* Sn-segregated Cu(001)/TiN(001) coincidence interface, Cu replaced by a solute atom 1.4 Å from the interface, coverage one solute per 0.83 nm², 13 and 9 surface cells matched, relative rotation 33.7°, TiN strained 1.5% and 1.5%: r2SCAN (remark: not checked against measurements; an idealized interface, with no sites tried inside the TiN) E_seg relative to a substitutional site in bulk Cu (negative if bound) -0.43 eV
* Cu Σ5 (001) twist GB (fcc) with Sb, solute coverage of one atom per 0.64 nm²: r2SCAN (remark: this method missed its lab check) solute segregation energy to the lowest-energy site from a substitutional site in bulk Cu (negative if bound) -0.72 eV